PBE gives Hf2ZrTi2N5 [Imm2, #44] a density of states within about 0.2 eV of the Fermi level of 0.396 states/eV per atom. PBEsol predicts that HfN [P63/mmc, #194] has a density of states within about 0.2 eV of the Fermi level of 0.253 states/eV per atom, a shear modulus (Hill average) of 175.0 GPa, a Young's modulus (Hill average) of 436.1 GPa, an elastic constant C11 of 556.5 GPa, an elastic constant C12 of 156.3 GPa and an elastic constant C13 of 142.1 GPa. As measured, HfN (Fm-3m) has a shear modulus of 141 GPa (isotropic average). As measured, HfN (NaCl type, Fm-3m) has a Young's modulus of 464 GPa.